Simulation summary

* Al3V2 (#12), neutral vacant aluminum site (14-fold site), V-rich case, periodic cell with 30 atoms: DFT (PBEsol) formation enthalpy 2.33 eV
* Cs2PtCl4 (P4/mmm), neutral Cs vacancy, 28-atom cell, from the pure elements: r2SCAN+rVV10 formation enthalpy 5.07 eV